First-principles data

r²SCAN gives ordered CaAl1.5Ga2.5 in Amm2 (biaxial ε∥ = +3%, (010) plane) (remark: doubtful) an energy relative to the unstrained cell of 13.10 meV/atom.
PET-OMat-S (machine-learned potential) predicts that Ba5In in P4/mmm (uniaxial strain ∥ [100]: +2%, transverse dimensions constant) has an energy relative to the unstrained cell of 1.411 meV/atom and a uniaxial stress, positive in tension of 0.397 GPa.